Relaxed structures from a DFT study of Ir at the coincidence interface of Cu(111) with bcc Ta(110)

They can include metastable forms and reference structures, such as a clean host or a free molecule. Learned potentials proposed many of the starting structures, and made any amorphous part.

A periodic cell (Cu97IrTa40), relaxed in r2SCAN with the first 24 atoms held:
138
Lattice="7.5846 4.379 0 -2.5282 8.7579 0 0.9129 1.7468 23.9855" pbc="T T T"
Ta 0.338 3.872 20.048
Ta 3.619 4.77 20.002
Ta 6.896 5.652 20.015
Ta 4.634 7.392 20.05
Ta -0.975 8.268 20.037
Ta 0.043 10.903 19.997
Ta 3.338 11.817 20.033
Ta 1.357 6.507 20.109
Ta 2.33 9.189 20.098
Ta 5.619 10.016 20.083
Cu 1.108 2.26 22.237
Cu 2.27 4.449 22.222
Cu 5.094 4.63 22.236
Cu 1.385 11.192 22.22
Cu 3.554 6.615 22.31
Cu 6.22 6.824 22.319
Cu 0.084 9.008 22.298
Cu 5.026 13.202 22.303
Cu 4.904 8.844 22.408
Cu 3.815 10.988 22.425
Cu 6.289 11.154 22.401
Cu 7.389 9.021 22.455
Cu 1.112 6.769 22.619
Cu 2.482 8.844 22.604
Cu 2.827 2.116 0.334
Cu 0.269 2.071 0.413
Cu 4.082 4.274 0.4
Cu 6.607 4.263 0.393
Cu -0.951 8.698 0.37
Cu 2.825 10.839 0.416
Cu 1.541 4.238 0.503
Cu 5.329 6.445 0.507
Cu 4.095 8.628 0.514
Cu 1.551 8.674 0.504
Cu 5.37 10.867 0.452
Cu -1.011 4.266 0.594
Cu 2.823 6.412 0.558
Cu 0.264 6.485 0.6
Cu 1.591 1.391 2.462
Cu 2.853 3.566 2.495
Cu 5.377 3.569 2.483
Cu 6.64 5.751 2.507
Cu 1.569 10.149 2.506
Cu 4.088 10.133 2.524
Cu 5.374 12.338 2.487
Cu 0.303 3.55 2.557
Cu 1.55 5.738 2.587
Cu 4.099 5.737 2.558
Cu -0.994 5.753 2.601
Cu 2.811 7.935 2.567
Cu 5.334 7.926 2.594
Cu 0.286 7.962 2.565
Cu 0.341 0.672 4.552
Cu 1.603 2.859 4.56
Cu 4.125 2.859 4.561
Cu 0.29 5.037 4.63
Cu 2.842 5.042 4.596
Cu 5.39 5.047 4.57
Cu -0.967 7.232 4.632
Cu 1.553 7.224 4.634
Cu 4.083 7.226 4.629
Cu 6.633 7.232 4.6
Cu 0.319 9.428 4.592
Cu 2.833 9.412 4.607
Cu 5.34 9.412 4.649
Cu 4.118 11.607 4.567
Cu 2.869 2.144 6.633
Cu 0.352 2.157 6.6
Cu 1.586 4.344 6.632
Cu 4.13 4.342 6.61
Cu 6.674 4.325 6.599
Cu 5.379 6.536 6.643
Cu 2.866 10.879 6.636
Cu 0.302 6.514 6.714
Cu 2.832 6.522 6.683
Cu -0.938 8.706 6.674
Cu 1.582 8.696 6.692
Cu 4.094 8.694 6.734
Cu 6.626 8.712 6.698
Cu 5.365 10.88 6.716
Cu 5.411 3.597 8.605
Cu 2.852 3.658 8.643
Cu 6.696 5.816 8.592
Cu 1.586 1.439 8.692
Cu 0.359 3.635 8.681
Cu 4.126 5.842 8.679
Cu 1.602 10.176 8.704
Cu -0.92 5.816 8.822
Cu 1.608 5.814 8.762
Cu 0.33 8.006 8.778
Cu 2.856 7.973 8.838
Cu 5.405 8.019 8.805
Cu 4.114 10.147 8.835
Cu 5.371 12.342 8.753
Cu 5.46 5.087 10.54
Cu 4.089 3 10.609
Cu 6.789 7.192 10.709
Cu 1.666 2.931 10.775
Cu 0.461 5.005 10.836
Cu 0.273 9.591 10.788
Cu 5.333 13.792 10.777
Cu 3.004 5.175 10.871
Cu 1.545 7.209 10.913
Cu -0.908 7.428 10.904
Cu 2.698 9.397 10.936
Cu 3.932 11.615 10.885
Cu 4.28 7.3 10.951
Ir 5.503 9.57 11.157
Ta 0.982 1.668 13.095
Ta 1.953 4.289 13.143
Ta 5.216 5.136 13.053
Ta 6.215 7.785 13.146
Ta 1.682 11.258 13.102
Ta -0.34 6.02 13.168
Ta 2.949 6.892 13.183
Ta 0.705 8.631 13.155
Ta 3.979 9.541 13.212
Ta 5.043 12.172 13.154
Ta 0.315 3.86 15.437
Ta 3.604 4.725 15.406
Ta 6.882 5.627 15.37
Ta -0.951 8.245 15.445
Ta 0.064 10.859 15.407
Ta 3.351 11.753 15.418
Ta 1.319 6.482 15.466
Ta 4.6 7.353 15.468
Ta 2.341 9.114 15.475
Ta 5.625 9.991 15.489
Ta 0.95 1.693 17.715
Ta 1.959 4.322 17.733
Ta 5.241 5.197 17.714
Ta 1.701 11.328 17.723
Ta -0.312 6.063 17.798
Ta 2.965 6.954 17.778
Ta 6.253 7.818 17.761
Ta 0.694 8.695 17.772
Ta 3.977 9.585 17.795
Ta 4.996 12.206 17.751

A periodic cell (Cu97IrTa40), relaxed in r2SCAN with the first 24 atoms held:
138
Lattice="7.5846 4.379 0 -2.5282 8.7579 0 0.9129 1.7468 23.9855" pbc="T T T"
Ta 0.338 3.872 20.048
Ta 3.619 4.77 20.002
Ta 6.896 5.652 20.015
Ta 4.634 7.392 20.05
Ta -0.975 8.268 20.037
Ta 0.043 10.903 19.997
Ta 3.338 11.817 20.033
Ta 1.357 6.507 20.109
Ta 2.33 9.189 20.098
Ta 5.619 10.016 20.083
Cu 1.108 2.26 22.237
Cu 2.27 4.449 22.222
Cu 5.094 4.63 22.236
Cu 1.385 11.192 22.22
Cu 3.554 6.615 22.31
Cu 6.22 6.824 22.319
Cu 0.084 9.008 22.298
Cu 5.026 13.202 22.303
Cu 4.904 8.844 22.408
Cu 3.815 10.988 22.425
Cu 6.289 11.154 22.401
Cu 7.389 9.021 22.455
Cu 1.112 6.769 22.619
Cu 2.482 8.844 22.604
Cu 2.796 2.084 0.34
Cu 0.239 2.039 0.413
Cu 4.052 4.244 0.402
Cu 6.576 4.233 0.393
Cu -0.985 8.667 0.377
Cu 2.793 10.81 0.416
Cu 1.512 4.205 0.5
Cu 5.3 6.417 0.505
Cu 1.52 8.646 0.503
Cu 4.064 8.597 0.515
Cu 5.338 10.836 0.456
Cu -1.041 4.239 0.588
Cu 2.794 6.379 0.555
Cu 0.235 6.459 0.597
Cu 1.531 1.336 2.472
Cu 2.795 3.51 2.499
Cu 5.318 3.513 2.485
Cu 6.584 5.693 2.508
Cu 1.512 10.093 2.509
Cu 4.029 10.079 2.526
Cu 5.314 12.282 2.493
Cu 0.247 3.495 2.551
Cu -1.05 5.7 2.596
Cu 1.495 5.683 2.584
Cu 4.043 5.683 2.556
Cu 0.229 7.909 2.567
Cu 2.754 7.879 2.564
Cu 5.279 7.872 2.59
Cu 0.255 0.589 4.56
Cu 1.516 2.779 4.567
Cu 4.041 2.777 4.563
Cu 0.209 4.959 4.621
Cu 2.76 4.963 4.597
Cu 5.306 4.966 4.569
Cu 1.472 7.146 4.633
Cu 4 7.148 4.627
Cu -1.052 7.152 4.631
Cu 6.554 7.152 4.595
Cu 0.235 9.349 4.6
Cu 2.748 9.33 4.608
Cu 5.255 9.335 4.642
Cu 4.03 11.527 4.572
Cu 0.238 2.05 6.61
Cu 2.761 2.042 6.639
Cu 1.474 4.243 6.633
Cu 4.024 4.236 6.607
Cu 6.56 4.219 6.607
Cu 5.275 6.432 6.631
Cu 2.751 10.768 6.638
Cu 0.195 6.412 6.705
Cu 2.721 6.421 6.69
Cu -1.046 8.602 6.68
Cu 1.474 8.587 6.701
Cu 3.981 8.59 6.734
Cu 6.519 8.612 6.677
Cu 5.248 10.78 6.715
Cu 2.726 3.547 8.638
Cu 6.549 5.679 8.61
Cu 2.745 12.209 8.61
Cu 1.448 1.326 8.691
Cu 0.214 3.511 8.68
Cu 4.011 5.721 8.658
Cu 1.462 10.025 8.717
Cu -1.058 5.695 8.789
Cu 1.461 5.686 8.779
Cu 0.198 7.863 8.784
Cu 5.287 7.891 8.76
Cu 3.965 10.024 8.844
Cu 5.234 12.234 8.758
Cu 2.729 7.841 8.886
Cu 5.28 4.894 10.549
Cu 3.918 2.813 10.604
Cu 6.628 7.032 10.716
Cu 1.514 2.844 10.756
Cu 2.878 5.06 10.811
Cu 0.026 9.417 10.774
Cu 5.175 13.671 10.822
Cu 0.217 4.856 10.87
Cu -1.115 7.209 10.87
Cu 4.212 7.189 10.917
Cu 5.349 9.397 10.911
Cu 3.863 11.492 10.921
Cu 1.357 7.007 10.973
Ir 2.547 9.257 11.157
Ta 0.961 1.716 13.115
Ta 1.93 4.332 13.112
Ta 5.299 5.264 13.052
Ta 6.293 7.88 13.133
Ta 1.786 11.359 13.109
Ta -0.299 6.105 13.176
Ta 2.967 6.949 13.186
Ta 0.777 8.716 13.156
Ta 4.023 9.594 13.203
Ta 5.044 12.247 13.168
Ta 0.335 3.908 15.434
Ta 3.626 4.771 15.375
Ta 6.912 5.667 15.401
Ta 4.634 7.398 15.448
Ta -0.911 8.287 15.439
Ta 0.086 10.91 15.398
Ta 3.376 11.798 15.438
Ta 1.349 6.52 15.476
Ta 2.364 9.158 15.486
Ta 5.643 10.038 15.478
Ta 0.967 1.714 17.717
Ta 1.973 4.343 17.728
Ta 5.251 5.217 17.715
Ta 1.711 11.346 17.725
Ta -0.3 6.079 17.797
Ta 2.978 6.973 17.781
Ta 6.264 7.835 17.754
Ta 0.709 8.712 17.777
Ta 3.991 9.601 17.794
Ta 5.007 12.226 17.751

A periodic cell (Cu97IrTa40), relaxed in r2SCAN with the first 24 atoms held:
138
Lattice="7.5846 4.379 0 -2.5282 8.7579 0 0.9129 1.7468 23.9855" pbc="T T T"
Ta 0.338 3.872 20.048
Ta 3.619 4.77 20.002
Ta 6.896 5.652 20.015
Ta 4.634 7.392 20.05
Ta -0.975 8.268 20.037
Ta 0.043 10.903 19.997
Ta 3.338 11.817 20.033
Ta 1.357 6.507 20.109
Ta 2.33 9.189 20.098
Ta 5.619 10.016 20.083
Cu 1.108 2.26 22.237
Cu 2.27 4.449 22.222
Cu 5.094 4.63 22.236
Cu 1.385 11.192 22.22
Cu 3.554 6.615 22.31
Cu 6.22 6.824 22.319
Cu 0.084 9.008 22.298
Cu 5.026 13.202 22.303
Cu 4.904 8.844 22.408
Cu 3.815 10.988 22.425
Cu 6.289 11.154 22.401
Cu 7.389 9.021 22.455
Cu 1.112 6.769 22.619
Cu 2.482 8.844 22.604
Cu 2.836 2.102 0.333
Cu 0.277 2.056 0.412
Cu 6.617 4.25 0.392
Cu 4.09 4.26 0.402
Cu -0.942 8.684 0.371
Cu 2.834 10.825 0.416
Cu 5.381 10.852 0.45
Cu 1.549 4.223 0.502
Cu 5.338 6.43 0.508
Cu 4.104 8.613 0.514
Cu 1.562 8.66 0.506
Cu -1.003 4.251 0.596
Cu 2.832 6.396 0.555
Cu 0.274 6.471 0.603
Cu 1.608 1.367 2.459
Cu 2.868 3.539 2.496
Cu 5.395 3.544 2.481
Cu 6.657 5.724 2.508
Cu 1.588 10.124 2.506
Cu 4.107 10.107 2.522
Cu 5.393 12.31 2.483
Cu 0.317 3.523 2.557
Cu -0.976 5.726 2.605
Cu 1.567 5.71 2.589
Cu 4.114 5.711 2.559
Cu 0.306 7.936 2.568
Cu 2.828 7.905 2.568
Cu 5.349 7.898 2.598
Cu 0.368 0.635 4.545
Cu 1.624 2.823 4.561
Cu 4.152 2.824 4.559
Cu 0.315 4.997 4.634
Cu 2.865 5.003 4.601
Cu 5.413 5.01 4.569
Cu -0.938 7.194 4.63
Cu 1.581 7.182 4.639
Cu 4.106 7.183 4.641
Cu 6.654 7.191 4.605
Cu 0.346 9.393 4.589
Cu 2.86 9.372 4.6
Cu 5.365 9.372 4.65
Cu 4.145 11.573 4.562
Cu 0.38 2.107 6.602
Cu 2.901 2.101 6.623
Cu 1.617 4.294 6.642
Cu 4.162 4.298 6.616
Cu 6.709 4.286 6.591
Cu 2.901 10.829 6.622
Cu 0.338 6.462 6.716
Cu 2.865 6.463 6.711
Cu 5.408 6.479 6.659
Cu 1.619 8.64 6.682
Cu 4.127 8.638 6.735
Cu -0.901 8.658 6.668
Cu 6.656 8.658 6.7
Cu 5.399 10.833 6.705
Cu 2.897 3.604 8.645
Cu 6.736 5.758 8.613
Cu 2.936 12.3 8.587
Cu 1.627 1.391 8.677
Cu 0.398 3.575 8.694
Cu 4.176 5.78 8.735
Cu 1.639 10.105 8.671
Cu 5.411 12.289 8.734
Cu 1.639 5.743 8.796
Cu -0.887 5.755 8.806
Cu 0.371 7.938 8.77
Cu 5.455 7.947 8.808
Cu 4.148 10.078 8.808
Cu 2.901 7.905 8.858
Cu 5.544 4.974 10.585
Cu 1.65 11.655 10.56
Cu 6.888 7.109 10.746
Cu 0.295 9.516 10.745
Cu 1.748 2.892 10.796
Cu 4.037 11.51 10.849
Cu 5.423 13.719 10.769
Cu 0.419 4.938 10.867
Cu 3.052 5.065 10.895
Cu 1.547 7.134 10.931
Cu -0.9 7.307 10.884
Cu 2.697 9.361 10.927
Cu 5.533 9.545 10.964
Ir 4.353 7.298 11.145
Ta 0.939 1.708 13.113
Ta 5.189 5.195 13.095
Ta 6.183 7.838 13.139
Ta 0.674 8.677 13.148
Ta 1.68 11.287 13.062
Ta 5.031 12.221 13.129
Ta 1.91 4.304 13.151
Ta -0.33 6.073 13.179
Ta 2.929 6.942 13.208
Ta 3.984 9.588 13.184
Ta 0.286 3.886 15.43
Ta 3.59 4.748 15.422
Ta 6.873 5.641 15.399
Ta -0.961 8.265 15.441
Ta 0.048 10.885 15.397
Ta 3.337 11.777 15.392
Ta 1.315 6.512 15.483
Ta 4.598 7.39 15.475
Ta 2.328 9.15 15.462
Ta 5.608 10.027 15.473
Ta 0.942 1.702 17.716
Ta 1.957 4.333 17.734
Ta 5.237 5.206 17.721
Ta 1.694 11.337 17.719
Ta 4.99 12.216 17.745
Ta -0.32 6.076 17.797
Ta 2.959 6.968 17.785
Ta 6.25 7.831 17.762
Ta 0.691 8.709 17.767
Ta 3.971 9.596 17.792

A periodic cell (Cu97IrTa40), relaxed in r2SCAN with the first 24 atoms held:
138
Lattice="7.5846 4.379 0 -2.5282 8.7579 0 0.9129 1.7468 23.9855" pbc="T T T"
Ta 0.338 3.872 20.048
Ta 3.619 4.77 20.002
Ta 6.896 5.652 20.015
Ta 4.634 7.392 20.05
Ta -0.975 8.268 20.037
Ta 0.043 10.903 19.997
Ta 3.338 11.817 20.033
Ta 1.357 6.507 20.109
Ta 2.33 9.189 20.098
Ta 5.619 10.016 20.083
Cu 1.108 2.26 22.237
Cu 2.27 4.449 22.222
Cu 5.094 4.63 22.236
Cu 1.385 11.192 22.22
Cu 3.554 6.615 22.31
Cu 6.22 6.824 22.319
Cu 0.084 9.008 22.298
Cu 5.026 13.202 22.303
Cu 4.904 8.844 22.408
Cu 3.815 10.988 22.425
Cu 6.289 11.154 22.401
Cu 7.389 9.021 22.455
Cu 1.112 6.769 22.619
Cu 2.482 8.844 22.604
Cu 2.81 2.074 0.337
Cu 0.252 2.027 0.411
Cu 4.066 4.232 0.403
Cu 6.591 4.222 0.392
Cu -0.97 8.655 0.378
Cu 2.808 10.799 0.415
Cu 1.523 4.192 0.499
Cu 5.313 6.405 0.505
Cu 1.536 8.635 0.506
Cu 4.078 8.585 0.512
Cu 5.354 10.825 0.455
Cu -1.026 4.225 0.592
Cu 0.249 6.446 0.6
Cu 2.807 6.365 0.552
Cu 1.559 1.317 2.466
Cu 2.818 3.489 2.497
Cu 5.346 3.493 2.481
Cu 6.609 5.673 2.505
Cu 1.539 10.074 2.505
Cu 4.058 10.057 2.521
Cu 5.344 12.261 2.49
Cu 0.27 3.473 2.555
Cu -1.022 5.677 2.6
Cu 1.519 5.659 2.584
Cu 4.066 5.66 2.558
Cu 5.301 7.848 2.592
Cu 0.258 7.886 2.567
Cu 2.781 7.854 2.564
Cu 0.296 0.562 4.552
Cu 1.551 2.75 4.567
Cu 4.08 2.752 4.557
Cu 0.247 4.924 4.632
Cu 2.792 4.931 4.603
Cu 5.344 4.935 4.567
Cu -1.007 7.121 4.631
Cu 1.512 7.107 4.635
Cu 4.034 7.111 4.638
Cu 6.584 7.119 4.598
Cu 0.276 9.319 4.587
Cu 2.788 9.298 4.596
Cu 5.294 9.3 4.643
Cu 4.074 11.498 4.563
Cu 0.282 2.013 6.61
Cu 2.81 2.005 6.619
Cu 4.072 4.203 6.608
Cu 6.615 4.186 6.596
Cu 5.319 6.385 6.647
Cu 2.808 10.732 6.616
Cu 1.519 4.199 6.652
Cu 0.251 6.362 6.719
Cu 2.769 6.367 6.719
Cu 1.524 8.538 6.676
Cu 4.027 8.545 6.732
Cu -0.99 8.563 6.668
Cu 6.566 8.563 6.687
Cu 5.308 10.74 6.701
Cu 2.794 3.491 8.631
Cu 6.612 5.634 8.621
Cu 2.815 12.171 8.587
Cu 0.268 3.452 8.71
Cu 4.08 5.663 8.706
Cu -1.009 10.042 8.672
Cu 1.53 9.969 8.656
Cu 5.297 12.19 8.729
Cu -1 5.628 8.787
Cu 1.53 5.615 8.845
Cu 0.259 7.8 8.776
Cu 5.335 7.834 8.774
Cu 4.031 9.978 8.807
Cu 2.771 7.787 8.876
Cu 1.506 11.469 10.542
Cu 5.406 4.8 10.59
Cu 0.168 9.353 10.72
Cu 1.63 2.784 10.764
Cu 6.673 6.959 10.765
Cu -1.125 7.146 10.837
Cu 5.303 13.636 10.783
Cu 0.234 4.744 10.903
Cu 3.015 4.953 10.877
Cu 4.232 7.149 10.926
Cu 5.361 9.33 10.903
Cu 3.934 11.393 10.897
Cu 2.65 9.253 10.96
Ir 1.406 6.982 11.166
Ta 0.921 1.762 13.091
Ta 1.91 4.384 13.149
Ta 5.279 5.295 13.088
Ta 6.248 7.925 13.141
Ta 1.747 11.417 13.056
Ta -0.291 6.164 13.171
Ta 2.972 7.006 13.206
Ta 0.747 8.776 13.158
Ta 4.002 9.662 13.19
Ta 5.003 12.276 13.151
Ta 0.32 3.93 15.438
Ta 3.61 4.799 15.405
Ta 6.893 5.697 15.407
Ta -0.944 8.316 15.442
Ta 0.075 10.929 15.366
Ta 3.356 11.828 15.418
Ta 1.333 6.561 15.492
Ta 4.617 7.439 15.461
Ta 2.359 9.199 15.48
Ta 5.637 10.072 15.463
Ta 0.958 1.723 17.714
Ta 1.967 4.354 17.735
Ta 5.244 5.227 17.718
Ta 1.704 11.358 17.718
Ta 5.003 12.24 17.748
Ta -0.308 6.094 17.799
Ta 2.973 6.986 17.785
Ta 6.26 7.85 17.758
Ta 0.704 8.727 17.773
Ta 3.983 9.618 17.79

A periodic cell (Cu97IrTa40), relaxed in r2SCAN with the first 24 atoms held:
138
Lattice="7.5846 4.379 0 -2.5282 8.7579 0 0.9129 1.7468 23.9855" pbc="T T T"
Ta 0.338 3.872 20.048
Ta 3.619 4.77 20.002
Ta 6.896 5.652 20.015
Ta 4.634 7.392 20.05
Ta -0.975 8.268 20.037
Ta 0.043 10.903 19.997
Ta 3.338 11.817 20.033
Ta 1.357 6.507 20.109
Ta 2.33 9.189 20.098
Ta 5.619 10.016 20.083
Cu 1.108 2.26 22.237
Cu 2.27 4.449 22.222
Cu 5.094 4.63 22.236
Cu 1.385 11.192 22.22
Cu 3.554 6.615 22.31
Cu 6.22 6.824 22.319
Cu 0.084 9.008 22.298
Cu 5.026 13.202 22.303
Cu 4.904 8.844 22.408
Cu 3.815 10.988 22.425
Cu 6.289 11.154 22.401
Cu 7.389 9.021 22.455
Cu 1.112 6.769 22.619
Cu 2.482 8.844 22.604
Cu 2.783 2.098 0.338
Cu 0.228 2.053 0.415
Cu 6.564 4.247 0.396
Cu 4.04 4.258 0.404
Cu -0.998 8.681 0.377
Cu 2.78 10.823 0.416
Cu 1.502 4.22 0.503
Cu 5.288 6.431 0.503
Cu 4.052 8.614 0.515
Cu 1.507 8.661 0.501
Cu 5.324 10.851 0.457
Cu -1.052 4.254 0.586
Cu 2.784 6.395 0.557
Cu 0.221 6.474 0.592
Cu 1.506 1.361 2.474
Cu 2.773 3.534 2.504
Cu 5.295 3.537 2.489
Cu 6.56 5.721 2.511
Cu 1.485 10.12 2.511
Cu 4.005 10.107 2.527
Cu 5.288 12.308 2.496
Cu 0.227 3.521 2.552
Cu -1.071 5.729 2.591
Cu 1.474 5.712 2.578
Cu 4.024 5.709 2.556
Cu 0.202 7.937 2.562
Cu 2.731 7.91 2.563
Cu 5.259 7.901 2.584
Cu 0.216 0.625 4.567
Cu 1.483 2.814 4.573
Cu 4.006 2.814 4.578
Cu 0.182 5.001 4.613
Cu 2.73 5.002 4.591
Cu 5.273 5 4.572
Cu -1.089 7.194 4.628
Cu 1.435 7.191 4.621
Cu 3.97 7.19 4.616
Cu 6.522 7.193 4.591
Cu 0.195 9.387 4.603
Cu 2.711 9.375 4.613
Cu 5.223 9.377 4.633
Cu 3.994 11.563 4.583
Cu 0.193 2.095 6.613
Cu 1.437 4.294 6.625
Cu 3.98 4.285 6.621
Cu 6.509 4.261 6.622
Cu 5.234 6.479 6.618
Cu 2.713 2.089 6.656
Cu 0.148 6.472 6.693
Cu 2.674 6.479 6.657
Cu -1.102 8.649 6.691
Cu 1.423 8.648 6.702
Cu 3.938 8.651 6.72
Cu 6.48 8.669 6.66
Cu 2.705 10.822 6.669
Cu 5.205 10.831 6.721
Cu 6.493 5.727 8.606
Cu 3.936 5.803 8.632
Cu 1.392 1.373 8.713
Cu 5.207 3.511 8.658
Cu 0.162 3.571 8.656
Cu 2.66 3.605 8.65
Cu 1.407 5.764 8.738
Cu 5.232 7.953 8.719
Cu -1.098 5.761 8.782
Cu 0.143 7.944 8.789
Cu 2.667 7.924 8.835
Cu 1.409 10.103 8.752
Cu 5.171 12.284 8.792
Cu 3.93 10.089 8.879
Cu 5.157 5.03 10.537
Cu 3.773 2.918 10.674
Cu 6.532 7.118 10.658
Cu 1.39 2.87 10.763
Cu 0.215 4.936 10.822
Cu 7.634 4.998 10.847
Cu 2.762 5.167 10.778
Cu 0.028 9.49 10.817
Cu 1.336 7.147 10.942
Cu -1.122 7.283 10.887
Cu 4.114 7.305 10.883
Cu 5.358 9.438 10.905
Cu 2.502 9.285 11.002
Ir 3.744 11.536 11.14
Ta 0.998 1.69 13.125
Ta 1.988 4.28 13.115
Ta 5.341 5.199 13.063
Ta 6.312 7.845 13.1
Ta 1.846 11.278 13.123
Ta -0.249 6.057 13.162
Ta 2.961 6.892 13.154
Ta 0.747 8.659 13.183
Ta 4.033 9.517 13.194
Ta 5.081 12.179 13.195
Ta 0.358 3.877 15.424
Ta 3.65 4.744 15.386
Ta 6.92 5.638 15.406
Ta 4.645 7.37 15.422
Ta 0.117 10.875 15.398
Ta 1.368 6.49 15.469
Ta -0.903 8.253 15.467
Ta 2.379 9.113 15.483
Ta 5.667 9.995 15.469
Ta 3.393 11.752 15.455
Ta 0.968 1.701 17.72
Ta 1.986 4.331 17.726
Ta 5.257 5.205 17.715
Ta 1.717 11.33 17.73
Ta -0.293 6.061 17.793
Ta 2.986 6.96 17.772
Ta 6.273 7.824 17.752
Ta 0.717 8.696 17.781
Ta 4 9.585 17.797
Ta 5.017 12.21 17.757

A periodic cell (Cu97IrTa40), relaxed in r2SCAN with the first 24 atoms held:
138
Lattice="7.5846 4.379 0 -2.5282 8.7579 0 0.9129 1.7468 23.9855" pbc="T T T"
Ta 0.338 3.872 20.048
Ta 3.619 4.77 20.002
Ta 6.896 5.652 20.015
Ta 4.634 7.392 20.05
Ta -0.975 8.268 20.037
Ta 0.043 10.903 19.997
Ta 3.338 11.817 20.033
Ta 1.357 6.507 20.109
Ta 2.33 9.189 20.098
Ta 5.619 10.016 20.083
Cu 1.108 2.26 22.237
Cu 2.27 4.449 22.222
Cu 5.094 4.63 22.236
Cu 1.385 11.192 22.22
Cu 3.554 6.615 22.31
Cu 6.22 6.824 22.319
Cu 0.084 9.008 22.298
Cu 5.026 13.202 22.303
Cu 4.904 8.844 22.408
Cu 3.815 10.988 22.425
Cu 6.289 11.154 22.401
Cu 7.389 9.021 22.455
Cu 1.112 6.769 22.619
Cu 2.482 8.844 22.604
Cu 2.81 2.127 0.334
Cu 0.254 2.083 0.415
Cu 4.066 4.286 0.401
Cu 6.591 4.275 0.395
Cu -0.969 8.71 0.372
Cu 2.808 10.851 0.415
Cu 1.527 4.251 0.505
Cu 5.314 6.457 0.505
Cu 4.079 8.642 0.515
Cu 1.534 8.685 0.5
Cu 5.353 10.878 0.452
Cu -1.028 4.279 0.591
Cu 2.809 6.425 0.559
Cu 0.248 6.499 0.596
Cu 1.559 1.414 2.467
Cu 2.824 3.587 2.499
Cu 5.346 3.59 2.485
Cu 6.611 5.772 2.51
Cu 1.536 10.17 2.505
Cu 4.056 10.157 2.525
Cu 5.342 12.359 2.49
Cu 0.275 3.575 2.554
Cu -1.023 5.777 2.595
Cu 1.522 5.763 2.585
Cu 4.072 5.761 2.556
Cu 5.305 7.95 2.59
Cu 0.253 7.986 2.563
Cu 2.779 7.959 2.563
Cu 0.296 0.699 4.558
Cu 1.558 2.891 4.565
Cu 4.08 2.887 4.567
Cu 0.251 5.073 4.623
Cu 2.803 5.074 4.591
Cu 5.346 5.074 4.569
Cu -1.013 7.263 4.634
Cu 1.506 7.26 4.63
Cu 4.039 7.26 4.62
Cu 6.593 7.265 4.595
Cu 2.784 9.445 4.607
Cu 5.296 9.448 4.637
Cu 0.27 9.46 4.599
Cu 4.071 11.638 4.574
Cu 0.295 2.191 6.602
Cu 2.808 2.183 6.645
Cu 1.535 4.388 6.625
Cu 4.074 4.376 6.614
Cu 6.613 4.36 6.608
Cu 5.322 6.572 6.622
Cu 2.804 10.919 6.647
Cu 0.244 6.559 6.716
Cu 2.772 6.566 6.668
Cu -0.998 8.741 6.69
Cu 1.518 8.738 6.702
Cu 4.034 8.741 6.713
Cu 6.57 8.762 6.676
Cu 5.304 10.924 6.722
Cu 5.339 3.64 8.627
Cu 0.287 3.688 8.649
Cu 6.615 5.855 8.586
Cu 1.513 1.479 8.708
Cu 2.78 3.704 8.653
Cu 4.051 5.891 8.653
Cu 5.329 8.061 8.739
Cu 1.528 10.231 8.725
Cu -0.996 5.88 8.825
Cu 1.538 5.864 8.755
Cu 2.794 8.031 8.821
Cu 0.267 8.054 8.81
Cu 4.04 10.196 8.835
Cu 5.299 12.394 8.782
Cu 5.342 5.157 10.537
Cu 6.676 7.267 10.642
Cu 4 3.064 10.653
Cu 1.543 2.988 10.759
Cu 0.342 5.056 10.817
Cu 7.714 5.126 10.812
Cu 2.92 5.234 10.833
Cu 0.206 9.68 10.818
Cu 1.554 7.251 10.906
Cu 4.212 7.407 10.94
Cu 2.644 9.454 10.945
Cu 5.424 9.534 10.936
Cu 3.877 11.63 10.913
Ir -0.992 7.449 11.123
Ta 1.01 1.636 13.11
Ta 1.993 4.258 13.108
Ta 5.221 5.142 13.069
Ta 6.259 7.764 13.107
Ta 1.747 11.226 13.11
Ta -0.305 6 13.183
Ta 2.98 6.889 13.192
Ta 0.722 8.6 13.171
Ta 4.016 9.507 13.185
Ta 5.029 12.159 13.19
Ta 0.327 3.86 15.403
Ta 3.624 4.711 15.405
Ta 6.902 5.611 15.39
Ta 4.631 7.342 15.448
Ta 0.078 10.851 15.403
Ta 3.364 11.73 15.44
Ta 1.354 6.469 15.484
Ta -0.926 8.223 15.468
Ta 2.36 9.097 15.468
Ta 5.627 9.971 15.486
Ta 0.959 1.688 17.72
Ta 1.968 4.318 17.724
Ta 5.251 5.194 17.716
Ta 1.706 11.32 17.724
Ta -0.306 6.056 17.8
Ta 2.975 6.948 17.781
Ta 6.263 7.814 17.751
Ta 0.706 8.688 17.78
Ta 3.988 9.576 17.792
Ta 5.002 12.202 17.756
